## 4H-SiC in P6<sub>3</sub>mc, (10-10) surface plane, 8.0 Å film with H-terminated surfaces
PW91 results
electron affinity: 2.30 eV

## rock-salt MgS in Fm-3m, (001) surface, 15.5 Å film
r2SCAN meta-GGA results
electron affinity: 2.26 eV

## epsilon-GaSe, 2D sheet, 4-layer slab
PBE+D3(BJ) results
electron affinity: 4.06 eV
experiment: GaSe (phase not stated): electron affinity 3.35 eV

## MoSSe in P-3m1, sheet, 1 layer
r2SCAN+rVV10 results
remark: doubtful
electron affinity: 3.70 eV

## orthorhombic MoWSe<sub>3</sub>Te in Pmn2<sub>1</sub>, 2D sheet, 1L
optB88-vdW results
remark: doubtful
electron affinity: 4.08 eV

## W<sub>4</sub>SeS<sub>7</sub>, neutral S vacancy (site 3 of 3) in a sheet, 36 atoms per supercell
DFT-LDA results
remark: doubtful
electron affinity: 4.61 eV

## CdO in P42/mnm, (001) surface, 3.6 Å film
PBEsol+D3 results
electron affinity: 4.44 eV

## orthorhombic AlInN<sub>2</sub> in Pmc2<sub>1</sub>, (010) surface plane, 5.8 Å thin film
GGA-PBE results
electron affinity: 4.01 eV

## ZnCdTe<sub>2</sub>, thin (11-20)-oriented layer, thickness ≈ 9 Å, indexed as {110} in the underlying cubic cell
GGA-PBE results
electron affinity: 3.59 eV

## Ga2AlP2As in Cm, (010) surface, 5.9 Å film
GGA-PBEsol results
electron affinity: 5.09 eV

## rhombohedral AlGaN<sub>2</sub> in R3m, (11-20) surface plane, 6.3 Å thin film
DFT-LDA results
electron affinity: 3.96 eV

## TiO<sub>2</sub>-II in Pbcn, (010) surface plane, 11.0 Å thin film
HSE06 hybrid DFT results
electron affinity: 4.02 eV
experiment: TiO2 (rutile, P42/mnm): electron affinity 3.9 eV (approximate)